formula, case, method, remark, quadrupole coupling C_Q of ¹⁷O [MHz]
amorphous ternary oxide containing indium and gallium in a mole ratio of 1 to 2, "O atom (bonded to 1 In and 2 Ga at 1.85 to 2.26 Å), undefected host, quenched structure no. 3", r²SCAN with semicore states, such values missed their lab check; a learned potential made the glass, 6.03